Computed values

Formula	Symmetry	Case	Functional	Remark	Result
Mg1 Se2 Zn1	Pmn2_1	-	r2SCAN	-	electron effective mass 0.16 m_e
CuAl	P42/mmc	-	optPBE-vdW	doubtful	density of states within about 0.2 eV of the Fermi level 0.283 states/eV per atom
Au1 Ge1 In2 Sr1	I4mm	uniaxially strained by +1% along [110]	PBEsol	without LO-TO splitting	highest zone-center phonon 205 cm-1
Li1 O1	P-6m2	under an applied pressure of 8 GPa	r2SCAN	-	lattice thermal conductivity across the c axis at 300 K 13.31 W/(m K)
As8 Ge4 Mg1 Zn3	P1	-	PET-OMat-S (machine-learned potential)	-	shear modulus (Hill average) 32.61 GPa; Young's modulus (Hill average) 81.89 GPa; highest zone-centre vibration of the computed cell 301.1 cm⁻¹; energy of mixing from ZnGeAs2 and MgGeAs2 in the Pna21 structure 4.911 meV/atom; Poisson's ratio (Hill average) 0.256; longitudinal speed of sound in a polycrystal 4.556 km/s
La2Rh	Fm-3m	-	LDA	-	formation energy -0.42 eV/atom
Au4 Ba1 Pt2	I4/mmm	-	HSE03	-	volume 19.9 Å³/atom
C1 Ga1 Nb1 Ti1	P-6m2	-	PBEsol	-	formation energy -0.76 eV/atom